First-principles data

At the GGA-PBEsol level, a $\mathrm{N_{S}}$ center in Li$_{4}$SSe [#123] (1 in 4) shows a substitution energy of 4.75 eV. According to r2SCAN meta-GGA, a $\mathrm{Se_{Ir}}$ center in IrO$_{2}$ [#205] (1 in 16) (remark: doubtful) has a substitution energy of 2.19 eV. At the GGA-PBEsol level, a $\mathrm{K_{Sr}}$ center (8-fold site) in Sr$_{2}$B$_{2}$S$_{5}$ [#1] (1 in 8) shows a substitution energy of 3.29 eV. According to rev-vdW-DF2, a $\mathrm{Bi_{Se}}$ center in NbW$_{3}$S$_{7}$Se [#156] (1 in 4) has a substitution energy of 0.99 eV. At the r2SCAN meta-GGA level, a $\mathrm{Tl_{Cd}}$ center in alpha-UCdO$_{4}$ (1 in 4) shows a substitution energy of 1.88 eV. At the GGA-PBEsol level, a $\mathrm{P_{As}}$ center (next to 6 Os and 3 Zr) in ZrOsAs [#157] (1 in 9) shows a substitution energy of -1.12 eV. At the GGA-PBEsol level, a $\mathrm{Ga_{Pb}}$ center (8-fold site) in orthorhombic perovskite PbZrO$_{3}$ [#55] (1 in 8) shows a substitution energy of 0.86 eV. According to HSE06 hybrid DFT, a $\mathrm{Sn_{Ga}}$ center in Ag$_{2}$Ga$_{2}$Se$_{3}$Te [#5] (1 in 8) (remark: doubtful: it includes the strain energy of another functional's geometry) has a substitution energy of 1.62 eV. At the DFT-LDA level, a $\mathrm{Bi_{S}}$ center (3-fold site) in a sheet of Sc$_{2}$S$_{3}$ (1 in 21) (remark: doubtful: it includes the strain energy of another functional's geometry) shows a substitution energy of 3.98 eV. At the rVV10 level, Fe substituting for Sn (3-fold site) in Sn3O4 [P21/c] (1 in 12) shows a substitution energy of 1.94 eV. According to GGA-PBEsol, a vanadium-on-iron substitution in Sr$_{3}$Fe$_{2}$GaO$_{9}$ [#164] (1 in 6) has a substitution energy of -4.64 eV. According to PET-MAD-S 1.6 (machine-learned potential), a $\mathrm{As_{Ge}}$ center in Cr$_{3}$Ge [#223] (1 in 8) has a substitution energy of -0.02 eV. At the DFT-LDA level, Sb substituting for Os in OsCl4 [Cmmm] (1 in 6) (remark: doubtful: it includes the strain energy of another functional's geometry) shows a substitution energy of -1.21 eV. At the BEEF-vdW level, Pb substituting for Cu (site 1 of 2) in Cu3SbS4 [Pmn21] (1 in 12) (remark: doubtful: it includes the strain energy of another functional's geometry) shows a substitution energy of 0.16 eV. At the PBEsol+D3(BJ) level, a $\mathrm{In_{Hg}}$ center (site 5 of 5) in Hg$_{5}$Zn$_{2}$Se$_{2}$Te$_{5}$ [#8] (1 in 15) (remark: doubtful: it includes the strain energy of another functional's geometry) shows a substitution energy of 0.11 eV. At the r2SCAN meta-GGA level, a $\mathrm{Br_{Se}}$ center (5-fold site) in SrYAgSe$_{3}$ [#63] (1 in 18) shows a substitution energy of 0.88 eV. According to PET-OMat-S (machine-learned potential), Mn substituting for Ta in TaNb2Al [P4/mmm] (1 in 8) has a substitution energy of 0.59 eV. At the WC level, a $\mathrm{Bi_{Ru}}$ center in Ru$_{2}$Al$_{3}$ [#139] (1 in 10) (remark: doubtful: it includes the strain energy of another functional's geometry) shows a substitution energy of 4.02 eV. At the PET-OMat-S (machine-learned potential) level, a $\mathrm{Sb_{Nb}}$ center in Rb$_{2}$NbCl$_{6}$ [#225] (1 in 4) shows a substitution energy of 1.66 eV. According to GGA-PBEsol, a $\mathrm{Ga_{Ge}}$ center (next to 6 Hf and 3 Pd) in HfPdGe [#157] (1 in 9) has a substitution energy of 0.54 eV. At the GGA-PBEsol level, a $\mathrm{Pd_{Rh}}$ center in Mg$_{2}$RhSn [#194] (1 in 8) shows a substitution energy of -0.23 eV. According to r2SCAN meta-GGA, a $\mathrm{Pb_{Al}}$ center in ThNiAl [#157] (1 in 9) has a substitution energy of 0.68 eV. According to MACE-MPA-0 (machine-learned potential), a $\mathrm{C_{N}}$ center (next to 1 Al, 1 In and 4 Sc) in Sc$_{5}$In$_{2}$AlN$_{8}$ [#21] (1 in 16) has a substitution energy of 2.88 eV. According to r2SCAN meta-GGA, a $\mathrm{Mo_{W}}$ center in WRuB$_{4}$ [#187] (1 in 4) has a substitution energy of -0.07 eV. According to HSE06 hybrid DFT, a $\mathrm{Cu_{Ru}}$ center in YRu$_{4}$P$_{2}$ [#136] (1 in 16) has a substitution energy of 0.64 eV. At the GGA-PBEsol level, a $\mathrm{Pb_{Pd}}$ center in TiPd$_{2}$ [#139] (1 in 18) shows a substitution energy of 0.49 eV. According to r2SCAN+D3(BJ)-ATM, N substituting for As in chalcopyrite CdGeAs2 [I-42d] (1 in 16) has a substitution energy of 1.10 eV. According to HSE06 hybrid DFT, a $\mathrm{F_{O}}$ center (site 4 of 4) in BaRuO$_{4}$ [#14] (1 in 16) has a substitution energy of -1.06 eV. At the GGA-PBEsol level, Zn substituting for In (site 2 of 4) in In7P5As2 [I-4m2] (1 in 14) shows a substitution energy of 0.60 eV. According to PET-OMat-S (machine-learned potential), a $\mathrm{Pt_{Pd}}$ center in SrCa$_{2}$Pd$_{2}$ [#127] (1 in 12) has a substitution energy of -0.54 eV. According to GGA-PBEsol, a $\mathrm{Re_{Zn}}$ center in LiNbO3-type ZnSnO$_{3}$ (1 in 8) has a substitution energy of 3.49 eV. At the GGA-PBEsol level, Ge substituting for As in CuAsSe [Pnma] (1 in 8) shows a substitution energy of -0.26 eV.